Within r2SCAN, PaCuGe (P6̄m2, no. 187) is found to have a magnitude of e²qQ/h at the Ge site of 8.04 MHz and a highest Ge NQR frequency of 1.34 MHz.
Within r²SCAN+rVV10, SbP (C2/m, no. 12) is found to have a C44 of 6.4 GPa, a C55 of 17.4 GPa, a C66 of 11.0 GPa, a C15 of 2.3 GPa, a C25 of -2.2 GPa and a C35 of -10.7 GPa.
Within r2SCAN, HfZrCSb (P6̄m2, no. 187) is found to have an ε2^inter(0.5 eV) of 36, an ε2^inter(0.75 eV) of 34, an ε2^inter(1 eV) of 27, an ε2^inter(1.25 eV) of 24, an ε2^inter(1.5 eV) of 23 and an ε2^inter(2 eV) of 18.
Within r2SCAN, LaYAgAu (Amm2) is found to have a bandwidth of hyperbolic dispersion of 0.00 eV and a ⟨ε2^inter⟩ (800–2500 nm) of 42.
CaNp₄O₁₂ (C2/m, no. 12) was studied in r2SCAN, where its electron band mass equals 4.20 mₑ.
Within r2SCAN, Zr5Al3P (P63/mcm) is found to have an optical dielectric constant (real part, 633 nm) of -0.01 and an optical dielectric constant (imaginary part, 633 nm) of 18.
Within r2SCAN, CrRu₆Ga₅ (Cmmm, no. 65) is found to have a 3d-projected electron count per Cr site in the occupied bands of 4.8, a mean energy of the filled chromium 3d states measured from the Fermi level of -1.89 eV, a 4d-projected electron count per Ru site in the occupied bands of 7.4, a mean energy of the filled ruthenium 4d states measured from the Fermi level of -2.16 eV, a 4s-projected electron count per Ga site in the occupied bands of 1.0 and a mean energy of the filled gallium 4s states measured from the Fermi level of -7.38 eV.
Within HSE06, K₂AlH₄F (P4/mmm, no. 123) is found to have a calculated bandgap energy of 3.09 eV.
C₃₂H₂₆F₁₀N₂O₄ (P1̄, no. 2) was studied in r²SCAN+rVV10, where its hole eff. mass (a direction) equals 12 mₑ and its hole effective mass mh* at 8° to the [11̄1̄] axis equals 42 mₑ.
Sc₂WRuC₃ (Cm, no. 8) was studied in r2SCAN, where its average Bader charge of Sc equals 1.69 e, its average Bader charge of W equals 1.12 e, its average Bader charge of Ru equals 0.24 e and its average Bader charge of C equals -1.58 e.
PbSn₅Br₁₂ (C2/m, no. 12) was studied in r²SCAN+rVV10, where its Bader volume averaged over Pb sites equals 25.1 Å3, its Bader volume averaged over Sn sites equals 23.7 Å3 and its Bader volume averaged over Br sites equals 38.6 Å3.
Within r2SCAN, Ba5PuN4F2 (Amm2) is found to have a ΔHf of -1.69 eV atom⁻¹.